Calculated properties

Task: estimate the r²SCAN result for Pd6Al2B (Fm-3m).
Answer: atomic volume 14.0 Å³/atom

Task: estimate the r2SCAN+U result for Li2Fe3VO8 (R-3m).
Answer: atomic volume 10.4 Å³/atom

Task: estimate the r2SCAN+U result for Cu$_{3}$PbLi$_{4}$F$_{12}$ (Im$\bar{3}$).
Answer: atomic volume 10.3 Å³/atom

Task: estimate the r2SCAN+U result for UInHgBr$_{6}$ (P$\bar{3}$1c).
Answer: atomic volume 42.6 Å³/atom